compound, case, functional, remark, ΔEB(Zn 2p) with respect to the pristine-film Zn average [eV]
a-InZnO (In:Zn = 1:2), "Zn atom (with a share of the trapped electrons; neighbours O at 1.99, 2.03 and 2.13 Å; nearest metal Zn at 2.67 Å; 1.44 Å from the defect) at an O vacancy (charge 0; the missing O was bonded to 4 Zn; nearest metals Zn at 1.4 Å, Zn at 1.6 Å, Zn at 1.7 Å, Zn at 2.3 Å and Zn at 3.1 Å)", r2SCAN ΔSCF, not checked against measurements; a learned potential made the glass, 0.12
a-GaZnO (Ga:Zn = 1:5), "Zn atom (neighbours O at 1.97, 2.01 and 2.07 Å; H at 1.62 Å; nearest metal Zn at 2.82 Å; 1.62 Å from the defect) at interstitial H (charge -1; as H on metal; nearest metals Zn at 1.6 Å, Zn at 1.7 Å, Zn at 2.5 Å, Zn at 3.0 Å and Ga at 3.0 Å)", HSE06 ΔSCF on r2SCAN geometries, "not checked against measurements; a learned potential made the glass; usually not the lowest form at this charge; includes a lasting rearrangement of the glass; without the cell's charged background, about 0.2 eV higher per unit of positive charge", 0.00